Simulation summary

HSE predicts that P substituting for Se (next to 4 Cd) in Cd3Hg3S4Se2 in P3m1, #156 (sublattice concentration 1/6) (remark: doubtful: it includes the strain energy of another functional's geometry) has an energy of substitution of 2.61 eV. r2SCAN+D3(BJ) predicts that a (101)-oriented surface of La6Sn3O2 in I4/mmm, #139 (d_slab = 4.8 Å) has a work function of 2.35 eV.